Computed values

Task: estimate the r²SCAN+rVV10 result for BaCaIrGa (space group R3m, no. 160).
Answer: electrons per atom (filled shells, Ga 4p) 2.5 and band centre from the Fermi level (filled shells, Ga 4p) -2.94 eV

Task: estimate the DFT-r2SCAN result for La2Rh6B (space group Fm-3m, no. 225).
Answer: electrons per atom (filled shells, La 5d) 2.3, band centre from the Fermi level (filled shells, La 5d) -2.64 eV, electrons per atom (filled shells, La 4f) 0.3, band centre from the Fermi level (filled shells, La 4f) -1.87 eV, electrons per atom (filled shells, Rh 4d) 8.2 and band centre from the Fermi level (filled shells, Rh 4d) -2.23 eV

Q: What does DFT-r2SCAN give for HfW3Fe8 (space group P3m1, no. 156)?
A: The electrons per atom (filled shells, Hf 5d) is 3.2, the band centre from the Fermi level (filled shells, Hf 5d) is -2.56 eV, the electrons per atom (filled shells, W 5d) is 5.1, the band centre from the Fermi level (filled shells, W 5d) is -2.47 eV, the electrons per atom (filled shells, Fe 3d) is 6.7 and the band centre from the Fermi level (filled shells, Fe 3d) is -2.72 eV.

Task: estimate the DFT-r2SCAN result for YCuAu (space group Cmcm).
Answer: electrons per atom (filled shells, Y 4d) 2.2, band centre from the Fermi level (filled shells, Y 4d) -2.60 eV, electrons per atom (filled shells, Cu 3d) 9.7, band centre from the Fermi level (filled shells, Cu 3d) -3.24 eV, electrons per atom (filled shells, Au 5d) 9.6 and band centre from the Fermi level (filled shells, Au 5d) -4.77 eV

Task: estimate the DFT-r2SCAN result for Pt6CuGa2 (space group P42/mnm, no. 136).
Answer: electrons per atom (filled shells, Pt 5d) 9.0, band centre from the Fermi level (filled shells, Pt 5d) -3.37 eV, electrons per atom (filled shells, Cu 3d) 9.7, band centre from the Fermi level (filled shells, Cu 3d) -2.58 eV, electrons per atom (filled shells, Ga 4s) 1.2 and band centre from the Fermi level (filled shells, Ga 4s) -7.86 eV

Q: What does DFT-r2SCAN give for Ti5MnAl2 (space group I4/mmm)?
A: The electrons per atom (filled shells, Ti 3d) is 3.0, the band centre from the Fermi level (filled shells, Ti 3d) is -1.56 eV, the electrons per atom (filled shells, Mn 3d) is 5.8, the band centre from the Fermi level (filled shells, Mn 3d) is -1.87 eV, the electrons per atom (filled shells, Al 3p) is 2.6 and the band centre from the Fermi level (filled shells, Al 3p) is -2.74 eV.

Task: estimate the DFT-r2SCAN result for Fr2NaYF6 (space group Fm-3m, no. 225).
Answer: electrons per atom (filled shells, Y 4d) 1.0, band centre from the valence band top (filled shells, Y 4d) -1.54 eV, electrons per atom (filled shells, F 2p) 5.7 and band centre from the valence band top (filled shells, F 2p) -0.65 eV

Task: estimate the DFT-r2SCAN result for Fe6RhIr (space group P4/mmm, no. 123).
Answer: electrons per atom (filled shells, Fe 3d) 6.6, band centre from the Fermi level (filled shells, Fe 3d) -2.84 eV, electrons per atom (filled shells, Rh 4d) 8.4, band centre from the Fermi level (filled shells, Rh 4d) -3.26 eV, electrons per atom (filled shells, Ir 5d) 8.1 and band centre from the Fermi level (filled shells, Ir 5d) -3.44 eV

Task: estimate the DFT-r2SCAN result for HfZrTiNi3PdAs4 (space group Pm, no. 6).
Answer: electrons per atom (filled shells, Ni 3d) 8.9, band centre from the Fermi level (filled shells, Ni 3d) -2.22 eV, electrons per atom (filled shells, Pd 4d) 9.1, band centre from the Fermi level (filled shells, Pd 4d) -4.22 eV, electrons per atom (filled shells, As 4s) 1.6 and band centre from the Fermi level (filled shells, As 4s) -12.19 eV

Task: estimate the DFT-r2SCAN result for La2ZnGa3Al4 (space group P-4m2, no. 115).
Answer: electrons per atom (filled shells, Ga 4s) 1.0, band centre from the Fermi level (filled shells, Ga 4s) -7.39 eV, electrons per atom (filled shells, Ga 4p) 2.4, band centre from the Fermi level (filled shells, Ga 4p) -3.46 eV, electrons per atom (filled shells, Al 3p) 2.1 and band centre from the Fermi level (filled shells, Al 3p) -3.74 eV

Task: estimate the DFT-r2SCAN result for CeU4CN4 (space group R-3m).
Answer: electrons per atom (filled shells, U 5f) 2.7, band centre from the Fermi level (filled shells, U 5f) -0.87 eV, electrons per atom (filled shells, C 2p) 2.9, band centre from the Fermi level (filled shells, C 2p) -2.05 eV, electrons per atom (filled shells, N 2p) 3.8 and band centre from the Fermi level (filled shells, N 2p) -3.61 eV

Q: What does DFT-r2SCAN give for Cu3Se2F2 (space group P21/c, no. 14)?
A: The electrons per atom (filled shells, Cu 3d) is 9.5, the band centre from the Fermi level (filled shells, Cu 3d) is -2.50 eV, the electrons per atom (filled shells, Se 4p) is 4.6, the band centre from the Fermi level (filled shells, Se 4p) is -3.23 eV, the electrons per atom (filled shells, F 2p) is 5.7 and the band centre from the Fermi level (filled shells, F 2p) is -5.43 eV.

Task: estimate the r²SCAN+rVV10 result for Li2SrPbSb2 (space group P-3m1).
Answer: electrons per atom (filled shells, Pb 6s) 1.9, band centre from the valence band top (filled shells, Pb 6s) -7.83 eV, electrons per atom (filled shells, Pb 6p) 2.3, electrons per atom (filled shells, Sb 5s) 1.7, band centre from the valence band top (filled shells, Sb 5s) -8.46 eV and electrons per atom (filled shells, Sb 5p) 4.4

Q: What does DFT-r2SCAN give for Ba3YIn2O6 (space group P-3m1)?
A: The electrons per atom (filled shells, Ba 5p) is 5.9, the band centre from the Fermi level (filled shells, Ba 5p) is -12.20 eV, the electrons per atom (filled shells, Y 4d) is 1.3, the band centre from the Fermi level (filled shells, Y 4d) is -2.92 eV, the electrons per atom (filled shells, In 5s) is 1.0 and the band centre from the Fermi level (filled shells, In 5s) is -3.82 eV.

Task: estimate the DFT-r2SCAN result for SrNi2P3 (space group P21/c, no. 14).
Answer: electrons per atom (filled shells, Ni 3d) 8.9, band centre from the valence band top (filled shells, Ni 3d) -2.07 eV, electrons per atom (filled shells, P 3p) 3.9 and band centre from the valence band top (filled shells, P 3p) -3.70 eV

Q: What does r²SCAN+rVV10 give for Y4PtPTe2 (space group P2/m)?
A: The electrons per atom (filled shells, Y 4d) is 2.0, the electrons per atom (filled shells, Pt 5d) is 9.0, the band centre from the Fermi level (filled shells, Pt 5d) is -3.68 eV, the electrons per atom (filled shells, P 3p) is 4.0, the band centre from the Fermi level (filled shells, P 3p) is -3.06 eV and the electrons per atom (filled shells, Te 5s) is 1.7.